First-principles data

Calculations on a single phosphorus adatom on a bare NiAl(110) surface with r²SCAN+rVV10 yield a nearest-neighbour distance to Ni at the saddle point for the most facile hop of 2.13 Å, a z_TS − z_top(clean) for the lowest-barrier hop of 1.63 Å, a Bader charge at the saddle point for the most favorable hop of -1.05 e and an unsigned Hirshfeld spin moment of the adatom in the transition state for the easiest hop of 0.00 μ_B.